Formula, Symmetry, Method, Result
cubic Fe10GaB3, Fm-3m, r2SCAN, ρ 7.29 g/cm3; formation energy ΔEcp relative to the most competing phases 103 meV per atom; cohesive energy 4.95 eV atom⁻¹; electronic density of states at the Fermi level N(EF) 0.41 per eV per atom
cubic Ti3Zn2O, P4_132, r2SCAN, ρ 6.11 g/cm3; formation energy ΔEcp relative to the most competing phases -6 meV per atom; cohesive energy 4.46 eV atom⁻¹; electronic density of states at the Fermi level N(EF) 0.65 per eV per atom
orthorhombic Ti6InSb, Amm2, r2SCAN, ρ 6.05 g/cm3; formation energy ΔEcp relative to the most competing phases 4 meV per atom; cohesive energy 4.45 eV atom⁻¹; electronic density of states at the Fermi level N(EF) 0.59 per eV per atom
tetragonal Hf15SiO32, P-4m2, r²SCAN+rVV10, ρ 10.25 g/cm3; formation energy ΔEcp relative to the most competing phases 59 meV per atom; cohesive energy 7.85 eV atom⁻¹